HSE predicts that F on O's site next to Mg on In's site in bixbyite In2O3 (Ia-3) (charge +1, spin 1/2, on the In site with 6 O at a mean 2.18 Å, about C1 symmetry, nucleus: In with 5 O at 2.08 to 2.19 Å, 2.57 Å from the atom with the most spin) has a quadrupole coupling eQVzz/h of ¹¹⁵In of 136 MHz, a field-gradient asymmetry η of 0.60, a net spin on the atom (in its Voronoi cell) of -0.005 electrons, a net s spin on the atom (in its PAW sphere) of -0.009 electrons, a net p spin on the atom (in its PAW sphere) of -0.008 electrons and a net d spin on the atom (in its PAW sphere) of 0.008 electrons.

DD-PBE0 on HSE06 geometries gives the Sn-vacancy pair (Sn_Ga–V_Zn) in InGaZnO4 (P2/m) (Ga and Zn ordered in rows, charge 0, spin 1/2, about C1 symmetry, nucleus: In with 6 O at 2.13 to 2.21 Å, 2.2 Å from the atom with the most spin) (remark: this charge is never the stable one) a quadrupole coupling eQVzz/h of ¹¹⁵In of 145 MHz and a net spin on the atom (in its Voronoi cell) of -0.006 electrons.